Simulation summary

Q: What does LAK on r2SCAN geometries give for an O atom (bonded to 2 Ga and 1 Zn at 1.86 to 2.04 Å) in a-InGaZnO4 model prepared by cooling at 3 K/ps (pristine, quenched model 5) (remark: such values missed their lab check; a learned potential made the glass)?
A: The ¹⁷O quadrupole coupling constant (C_Q) is -4.36 MHz.